First-principles data

Within r2SCAN+rVV10, Cs3Cd2PuBr9 (P-3m1) is found to have a nearest neighbours (Cd–Br) of 2.75 Å, a nearest neighbours (Pu–Br) of 2.88 Å and a nearest neighbours (Cs–Br) of 3.90 Å.
tetragonal Ir8W (I4/mmm) was studied in r²SCAN, where its volume equals 14.3 Å³ per atom.
monoclinic iron orthotitanate (P21) was studied in r2SCAN+U, where its electron effective mass equals 5.40 electron masses.
Ni24Ir5 (I-43m) was studied in r²SCAN, where its magnetic moment equals 0.81 μB per atom.
Within r2SCAN+rVV10, cubic Rb3SbSe3 (P213) is found to have a distance to the next valence band of 0.00 eV.
Within r²SCAN, tetragonal In6MgLa (P4/mmm) is found to have a states at the Fermi level of 0.59 per eV per atom.
La2Ir3ZnGa4 (P-4m2) was studied in r²SCAN, where its shear modulus equals 20.9 GPa, its Young's modulus equals 59.3 GPa, its Poisson ratio equals 0.42, its density equals 10.4 g/cm³, its hydrostatic bulk modulus equals 125 GPa and its universal anisotropy index equals 1.8.
Within r²SCAN, cubic GaNi6Sc12 (Im-3) is found to have a magnetisation of 0.071 T and a spin polarisation at Fermi level of -28 %.
tetragonal Sn4MoMg (I4/mcm) was studied in r²SCAN, where its plasma frequency equals 3.03 eV, its rms Fermi velocity equals 3.25 ×10⁵ m/s, its resistivity times mean free path equals 19.2 ×10⁻¹⁶ Ω m², its lowest plasma frequency equals 2.57 eV, its highest plasma frequency equals 3.79 eV and its resistivity times mean free path along best axis equals 12.5 ×10⁻¹⁶ Ω m².
Within r2SCAN+rVV10, tetragonal YBaS2F (P4/mmm) is found to have a formation energy of -3.00 eV per atom.
monoclinic CuAgKCl5 (C2/c) was studied in r2SCAN+U+rVV10, where its nearest neighbours (Cu–Cl) equals 2.22 Å, its nearest neighbours (Ag–Cl) equals 2.44 Å and its nearest neighbours (K–Cl) equals 3.17 Å.
Within r2SCAN+rVV10, orthorhombic DyCs2Cl5 (Pnma) is found to have a hole mass (along b) of 1.9 m_e, a hole mass (along c) of 5.4 m_e and a hole mass (along a) of 9.8 m_e.
tetragonal Ni12FeMn3 (P4/mmm) was studied in r²SCAN, where its nearest neighbours (Fe–Ni) equals 2.47 Å, its nearest neighbours (Ni–Ni) equals 2.47 Å and its nearest neighbours (Mn–Ni) equals 2.50 Å.
orthorhombic OsHoB2 (Pnma) was studied in r²SCAN, where its mean Bader charge (Ho) equals 1.59 e, its mean Bader charge (Os) equals -0.54 e and its mean Bader charge (B) equals -0.53 e.
Within r²SCAN, orthorhombic Al4RhBa (Pmma) is found to have an interband ε2 (3 eV) of 14 and an interband ε2 (5 eV) of 7.3.
Within r²SCAN, tetragonal AlCrRh2 (P4/mmm) is found to have a states at the Fermi level per eV per atom of its element (Rh 4d) of 0.60, a states at the Fermi level per eV per atom of its element (Cr 3d) of 0.71 and a states at the Fermi level per eV per atom of its element (Al 3p) of 0.050.
hexagonal HfCaSe3 (P63/mmc) was studied in r2SCAN+rVV10, where its states at the Fermi level equals 0.047 per eV per atom.
Within r2SCAN+rVV10, orthorhombic Np2HgCl7 (Cmmm) is found to have a formation energy of -1.99 eV per atom.
The 193Ir Mössbauer spectrum of W2FeIr9 (P4/mmm) was studied in r²SCAN, where its mean isomer shift against Ir metal equals 0.39 mm/s.
Within r²SCAN, monoclinic SnIn3Rh2Ca2 (Cm) is found to have an interband ε2 (0.5 eV) of 43, an interband ε2 (0.75 eV) of 33, an interband ε2 (1 eV) of 26, an interband ε2 (1.25 eV) of 25, an interband ε2 (1.5 eV) of 15 and an interband ε2 (2 eV) of 11.
Within r²SCAN, ScMgPdZn (F-43m) is found to have a nearest neighbours (Mg–Pd) of 2.82 Å, a nearest neighbours (Sc–Pd) of 2.82 Å and a nearest neighbours (Sc–Zn) of 2.82 Å.
Y3MgIr2PtZn2 (Amm2) was studied in r²SCAN, where its interband ε2 (0.5 eV) equals 59, its interband ε2 (0.75 eV) equals 46, its interband ε2 (1 eV) equals 39, its interband ε2 (1.25 eV) equals 36, its interband ε2 (1.5 eV) equals 35 and its interband ε2 (2 eV) equals 18.
trigonal Cu2LiK3F9 (P-3m1) was studied in r²SCAN, where its field gradient Vzz (Li) equals -0.075 ×10²¹ V/m², its field gradient's asymmetry (Li) equals 0.27, its quadrupole coupling size (Li) equals 0.072 MHz, its highest NQR line (Li) equals 0.037 MHz, its field gradient Vzz (Cu) equals -13.5 ×10²¹ V/m² and its field gradient's asymmetry (Cu) equals 0.02.
Within r²SCAN, orthorhombic Sn2ScLa3 (Immm) is found to have a permittivity at 633 nm (ε1) of 0.16 and a permittivity at 633 nm (ε2) of 16.